Calculated properties

According to HSE06, K4ZnP2S8 (space group P-1) has a calculated minimum direct energy gap of 3.66 eV and a calculated electronic band gap E_g with SOC included of 3.52 eV.
According to r2SCAN+rVV10, C2H3Cl3 (space group Pnma) has a calculated minimum direct energy gap of 4.88 eV.
According to HSE06, C10H6CuN4O4 (space group P21/c) has a calculated minimum direct energy gap of 3.74 eV.
According to HSE06, Rb2RuCl2F4 (space group C2/m) has a calculated minimum direct energy gap of 2.24 eV.
At the HSE06 level, RbCuAm2S4 (space group Cmcm) shows a calculated minimum direct energy gap of 0.67 eV.
According to r2SCAN+rVV10, Ag4BrCl2F (space group Pmn21) has a calculated minimum direct energy gap of 1.85 eV.
At the HSE06 level, Sr2YCu2NiO7 (space group Ima2) shows a calculated minimum direct energy gap of 2.22 eV.
At the HSE06 level, Ag2SnTeO6 (space group C2/m) shows a calculated minimum direct energy gap of 1.05 eV, a calculated electronic band gap E_g with SOC included of 0.91 eV and a calculated direct band gap with SOC of 1.01 eV.
According to HSE06, CuNiO2 (space group C2/m) has a calculated minimum direct energy gap of 3.61 eV.
According to HSE06, K2Na2ZnAs2 (space group R-3m) has a calculated minimum direct energy gap of 1.29 eV and a calculated electronic band gap E_g with SOC included of 1.21 eV.
At the HSE06 level, CaNiFeO(PO4)2 (space group Pnma) shows a calculated minimum direct energy gap of 1.81 eV.
According to HSE06, BaPb2P2 (space group R-3m) has a calculated minimum direct energy gap of 0.40 eV, a calculated electronic band gap E_g with SOC included of 0.19 eV and a calculated direct band gap with SOC of 0.19 eV.
At the HSE06 level, C10H24AlN3 (space group P-1) shows a calculated minimum direct energy gap of 5.59 eV and a calculated electronic band gap E_g with SOC included of 5.59 eV.
At the r2SCAN+rVV10 level, C16H26FeSe2Si2 (space group P-1) shows a calculated minimum direct energy gap of 3.22 eV.
At the HSE06 level, LaHI2 (space group R3m) shows a calculated minimum direct energy gap of 4.01 eV, a calculated electronic band gap E_g with SOC included of 3.85 eV and a calculated direct band gap with SOC of 3.85 eV.
At the HSE06 level, PbMnInBr5 (space group C2/c) shows a calculated minimum direct energy gap of 3.80 eV and a calculated electronic band gap E_g with SOC included of 3.26 eV.
According to r2SCAN, BiInGa2S6 (space group C2/c) has a calculated minimum direct energy gap of 2.06 eV and a calculated electronic band gap E_g with SOC included of 1.69 eV.
According to HSE06, KAuH2 (space group Pnma) has a calculated minimum direct energy gap of 3.43 eV, a calculated electronic band gap E_g with SOC included of 2.92 eV and a calculated direct band gap with SOC of 3.27 eV.
According to HSE06, C14H21N3OS (space group P-1) has a calculated minimum direct energy gap of 4.88 eV and a calculated electronic band gap E_g with SOC included of 4.87 eV.
At the HSE06 level, Rb2Na2ThS4 (space group C2/m) shows a calculated minimum direct energy gap of 3.58 eV, a calculated electronic band gap E_g with SOC included of 3.57 eV and a calculated direct band gap with SOC of 3.57 eV.
According to HSE06, Rb2KTlCl4 (space group P2/m) has a calculated minimum direct energy gap of 5.10 eV, a calculated electronic band gap E_g with SOC included of 4.79 eV and a calculated direct band gap with SOC of 4.86 eV.
At the HSE06 level, TlZnCrCl6 (space group P312) shows a calculated minimum direct energy gap of 3.48 eV and a calculated electronic band gap E_g with SOC included of 3.31 eV.
At the HSE06 level, HoSI (space group Pmmn) (remark: 4f levels left out) shows a calculated minimum direct energy gap of 3.47 eV, a calculated electronic band gap E_g with SOC included of 3.28 eV and a calculated direct band gap with SOC of 3.28 eV.
According to r2SCAN+rVV10, C12H16F6N2O4V2 (space group P-1) has a calculated minimum direct energy gap of 0.90 eV.
According to r2SCAN+U, Ba2Cu3F10 (space group C2/m) has a calculated minimum direct energy gap of 2.36 eV.
At the HSE06 level, Cs2Pa3NpO12 (space group R-3m) shows a calculated minimum direct energy gap of 2.72 eV, a calculated electronic band gap E_g with SOC included of 2.33 eV and a calculated direct band gap with SOC of 2.33 eV.
At the HSE06 level, C10H16N10OS2 (space group P-1) shows a calculated minimum direct energy gap of 3.21 eV and a calculated electronic band gap E_g with SOC included of 3.15 eV.
According to HSE06, ScAlIrO6 (space group P-31c) has a calculated minimum direct energy gap of 1.79 eV.
According to HSE06, Ru2TiGe (space group Fm-3m) has a calculated minimum direct energy gap of 0.92 eV, a calculated electronic band gap E_g with SOC included of 0.68 eV and a calculated direct band gap with SOC of 0.90 eV.
According to HSE06, BiInO4 (space group Cmmm) has a calculated minimum direct energy gap of 0.73 eV, a calculated electronic band gap E_g with SOC included of 0.78 eV and a calculated direct band gap with SOC of 0.78 eV.
At the r2SCAN level, Rb2HfW3O12 (space group R-3m) shows a calculated minimum direct energy gap of 3.03 eV and a calculated electronic band gap E_g with SOC included of 2.79 eV.
According to HSE06, MgGaAlS4 (space group I-4) has a calculated minimum direct energy gap of 4.25 eV and a calculated electronic band gap E_g with SOC included of 4.23 eV.